Computed values

crystal & space group & method & remark & result \\
\hline
K$_{4}$Cu$_{3}$O$_{4}$ & No. 71 & r2SCAN meta-GGA & - & largest atomic moment 0.49 μB; magnetisation 0.00 T; lead of parallel spins over the best other order -43 meV per magnetic atom \\
Cs2TlCrF6 & Fm-3m & DFT (PBE) & - & largest atomic moment 2.39 μB; magnetisation 0.00 T; lead of parallel spins over the best other order 0.0 meV per magnetic atom \\
Mg3NiMn2O6 & P-3m1 & r2SCAN+U & - & largest atomic moment 4.25 μB; magnetisation 0.00 T; lead of parallel spins over the best other order -74 meV per magnetic atom \\
GdMg$_{8}$Ag & No. 11 & r2SCAN meta-GGA & the magnetic order is undecided & largest atomic moment 7.52 μB; magnetisation 0.00 T; size of the spin polarisation at Fermi level 0.0 %; lead of parallel spins over the best other order -1 meV per magnetic atom \\
AgClF & Cmmm & r2SCANh & - & largest atomic moment 0.59 μB; magnetisation 0.19 T; lead of parallel spins over the best other order 6 meV per magnetic atom \\
ZrNbNi2 & Pmma & r2SCAN meta-GGA & - & largest atomic moment 0.28 μB; magnetisation 0.15 T; size of the spin polarisation at Fermi level 15 %; lead of parallel spins over the best other order 0.0 meV per magnetic atom \\
Na$_{2}$CuMgF$_{7}$ & No. 74 & r2SCAN meta-GGA & - & largest atomic moment 1.19 μB; magnetisation 0.00 T; lead of parallel spins over the best other order -83 meV per magnetic atom \\
GdIrSi & No. 62 & DFT (PBE) & - & largest atomic moment 6.97 μB; magnetisation 0.00 T; size of the spin polarisation at Fermi level 0.0 %; lead of parallel spins over the best other order -3 meV per magnetic atom \\